CaAl$_{2}$Si$_{2}$ (P$\bar{3}$m1, No. 164), on the lattice of SrAl2Si2; GGA-PBEsol; near-Fermi-level density of states (DOS, window half-width ≈ 0.2 eV): 0.126 states/eV per atom; ω$_{p}$ (basal plane): 1.968 eV; direction-averaged ρλ: 83.17 10⁻¹⁶ Ω m²; in-plane ρλ product: 64.47 10⁻¹⁶ Ω m²; c-axis resistivity–mean free path product: 198.0 10⁻¹⁶ Ω m²